With r2SCAN, for the best-conducting or the mean polarisation, we obtain for O12Sr4Ta3Ti (space group Im-3m, #229) a lowest plasmon energy for the most conductive or the average polarisation of 2.05 eV.

With r2SCAN+rVV10, for the best-conducting or the mean polarisation, we obtain for AsEr3SSe (space group Imm2, #44) a lowest plasmon energy for the most conductive or the average polarisation of 2.09 eV.